Calculated properties

With r2SCAN, we obtain for the gadolinium iron phosphide GdFe$_{4}$P$_{12}$ in #204 an elastic stiffness constant C$_{11}$ of 349 GPa, an elastic stiffness constant C$_{12}$ of 72.3 GPa and an elastic stiffness constant C$_{44}$ of 127 GPa.